Computed values

Formula	Case	Theory	Remark	Result
interstitial B at the coincidence interface of Si-terminated NiSi2(111) with Ti-terminated TiN(111)	one solute atom per 0.88 nm², matched at 7:12 surface cells, rotated by 10.9°, TiN strained by -2.8% and -2.8%	PBEsol	not checked against measurements; an idealized interface, with no sites tried inside the TiN	E_seg,min (bulk interstitial reference in NiSi2, negative = bound) -3.22 eV
interfacial oxygen interstitial in coincidence-matched NiSi2(111)/3C-SiC(111) with Si termination on both slabs	most stable interstitial site, one solute atom per 1.13 nm², matched at 9:13 surface cells, rotated by 13.9°, SiC strained by 2.9% and 2.9%	r2SCAN	not checked against measurements; an idealized interface, with no sites tried inside the SiC	interstitial segregation energy with respect to bulk NiSi2 (negative if segregation is exothermic) -2.30 eV
interstitial C at the Σ3 (111)[1-10] symmetric tilt grain boundary in fluorite NiSi2	one solute atom per 0.88 nm²	PBEsol	not checked against measurements	E_seg,min (bulk interstitial reference in NiSi2, negative = bound) -1.17 eV
interstitial C at the metastable form of the coincidence interface of Si-terminated NiSi2(111) with O-terminated α-quartz SiO2(0001)	one solute atom per 0.88 nm², matched at 7:4 surface cells, rotated by 19.1°, SiO2 strained by 2.4% and 2.4%	PBEsol	not checked against measurements; an idealized interface, with no sites tried inside the SiO2; the partner has distorted; the clean interface may be only metastable	E_seg,min (bulk interstitial reference in NiSi2, negative = bound) -2.34 eV
interstitial H at the coincidence interface of Si-terminated NiSi2(111) with Ta-terminated WC-type TaN(0001)	most stable interstitial site, one solute atom per 0.88 nm², matched at 7:12 surface cells, rotated by 10.9°, TaN strained by -1% and -1%	r2SCAN	not checked against measurements; an idealized interface, with no sites tried inside the TaN	interstitial segregation energy with respect to bulk NiSi2 (negative if segregation is exothermic) -1.95 eV